| crystal | symmetry | case | method | result |
|---|---|---|---|---|
| ZnNbF6 | P21 | - | DFT-r2SCAN | computed smallest valence-to-conduction band separation at the same k-point 0.56 eV |
| orthorhombic LaNiRhAl5 | Imm2, orthorhombic | - | DFT-r2SCAN | calculated density 5.11 g/cm3; energy relative to competing phases 17 meV/atom; cohesive energy per atom 4.74 eV per atom; total density of states (TDOS) at EF 0.32 per eV per atom |
| hexagonal ScTiFe3Si | P6_3mc, hexagonal | (10-10) surface | DFT-r2SCAN | electron work function 4.01 eV |
| tetragonal V5Rh3 | P-4m2, tetragonal | (210) surface | DFT-r2SCAN | surface energy 2.63 J/m² |
| Sc2FeRh4AlB2 | P4/mbm | - | DFT-r2SCAN | compression modulus 212 GPa |
| tetragonal CaCoSi | P4/nmm, tetragonal | - | DFT-r2SCAN | magnetization M 0.00 Bohr magnetons per atom |
| orthorhombic HfMnSi | Pnma, orthorhombic | (201) surface | DFT-r2SCAN | electron work function 3.94 eV |
| orthorhombic Lu2Zn2O5 | Pnma, orthorhombic | - | DFT-r2SCAN | volume 12.1 Å³ per atom |
| trirutile-type Bi2MgO6 | - | - | DFT-r2SCAN | calculated density 7.81 g/cm3; energy relative to competing phases 16 meV/atom; cohesive energy per atom 3.95 eV per atom |
| trigonal Fe2AlSn | P-3m1, trigonal | - | DFT-r2SCAN | calculated density 6.62 g/cm3; energy relative to competing phases 58 meV/atom; cohesive energy per atom 4.16 eV per atom |
| monoclinic BiSnF5 | P2_1, monoclinic | - | r²SCAN+rVV10 | computed energy gap 4.18 eV |
| orthorhombic La2MnRh4B4 | Fmmm, orthorhombic | - | DFT-r2SCAN | volume 14.2 Å³ per atom |
| monoclinic La2BiS5 | P2_1/m, monoclinic | - | r²SCAN+rVV10 | formation energy -1.74 eV per atom |
| tetragonal Ba3FeTiN4 | P-42m, tetragonal | - | DFT-r2SCAN | max. atomic moment 3.20 μB; spontaneous magnetization 0.00 T; abs(P(EF)) 0.00 %; E(lowest non-FM order) − E(FM) -23 meV per magnetic atom |
| monoclinic HgReO3 | P2_1/m, monoclinic | - | r²SCAN+rVV10 | volume 17.6 Å³ per atom |
| CsNiO2 | I-42d | - | DFT-HSE06 | formation energy -1.17 eV per atom |